Computed values

Compound & System & Theory & Remark & Reaction energy referenced to isolated reactants, with the products fully separated [eV] \\
\hline
a Ge dangling bond (backed by two Si and one Ge) near the interface of SiO2 on relaxed Si0.5Ge0.5(001) & 0.9 Å into the Si0.5Ge0.5 from interface 1, total charge 0, reaction: Ge• + HF → Ge-F + H & HSE06 hybrid DFT & one path at one site in one model; not checked against measurements & 1.10 \\
unsaturated bond on a Si atom bonded to three O atoms, close to the interface of SiO$_2$ on Si$_{0.75}$Ge$_{0.25}$(001) strained to match Si & 3.6 Å into the amorphous SiO2 from interface 2, total charge 0, reaction: Si• + HCl → Si-Cl + H & RPBE & one path at one site in one model; an end point may not be fully relaxed; not checked against measurements & -0.04 \\
dangling bond of Si3≡Si• type near the Si(001)/SiO$_2$ interface (model 3) & 0.8 Å into the Si from interface 2, total charge 0, reaction: Si• + HF → Si-F + H & HISS & one path at one site in one model; not checked against measurements & 0.34 \\
a Ge dangling bond (backed by two Si and one Ge) near the interface of SiO2 on relaxed Si0.25Ge0.75(001) & 0.9 Å into the Si0.25Ge0.75 from interface 1, total charge 0, reaction: Ge• + HCl → Ge-Cl + H & r2SCAN+rVV10 & one path at one site in one model; not checked against measurements & 0.80 \\
In DB (neighbors: 2 P, 1 O) near the Al$_2$O$_3$/InP(001) interface (In-terminated InP) & 0.5 Å into the InP from interface 1, the upper cation-terminated (001) face of InP against Al2O3, total charge 0, reaction: In• + HCl → In-Cl + H & RPBE & one path at one site in one model; not checked against measurements & 1.21 \\
N dangling bond (backed by two Si) near the interface of Si$_2$N$_2$O on Si(001) & 4.7 Å into the amorphous Si2N2O from interface 2, total charge 0, reaction: N• + H2 → N-H + H & HSE06 hybrid DFT & one path at one site in one model; not checked against measurements & -0.60 \\
silicon dangling bond with two Si neighbors and one O neighbor, near the interface between Si(001) and Al$_2$O$_3$ & 0.6 Å into the Si from interface 2, the lower (001) face of Si against Al2O3, total charge 0, reaction: Si• + HCl → Si-Cl + H & LC-ωPBE & one path at one site in one model; an end point may not be fully relaxed; not checked against measurements & 0.28 \\
Si dangling bond back-bonded to three N atoms near the Si$_3$N$_4$/GaN(1-100) interface & 4.5 Å into the amorphous Si3N4 from interface 1, total charge 0, reaction: Si• + H2 → Si-H + H & HSE06 hybrid DFT & one path at one site in one model; not checked against measurements & 0.70 \\